Simulation summary

At the DFT-r2SCAN level, vacancy-mediated Ir diffusion in MoN (molybdenum mononitride) (Pnma) (substituting for Mo, with an Mo vacancy partner, cell setting b < c < a) shows a Bader charge of Ir (in the lowest state) of 0.75 e, a magnetic moment of Ir (in the lowest state) of 0 μB, a relaxation volume (in the lowest state) of -4.6 Å³ and a shortest Ir-N distance (in the lowest state) of 2.05 Å. According to DFT-r2SCAN, Ir substituting for Si in WSi₂ (tungsten silicide) (I4/mmm) has a Bader charge of Ir of -1.33 e, a magnetic moment of Ir of 0 μB, a relaxation volume of 5.9 Å³, a shortest Ir-Si distance of 2.48 Å and a shortest Ir-W distance of 2.63 Å. At the r2SCAN on r2SCAN+rVV10 geometries level, a surface Ir atom (bonded to 9 Ir, and to Ir of the adsorbate; level with the adsorbate-free surface's top heavy atom; one of 2 alike) beside intact adsorbed (1,5-cyclooctadiene)(ethylcyclopentadienyl)iridium on pristine Ir(111) (surface coverage 0.63 nm⁻²) (remark: partly dissociated, with a bond stretched by over 18%) shows a Bader charge of Ir (ground state) of -0.11 e, a Bader charge of Ir (with the core hole, counting its charge) of -0.27 e and a range of the initial-state Ir 4f7/2 shifts over the like atoms (highest less lowest) of 0.09 eV.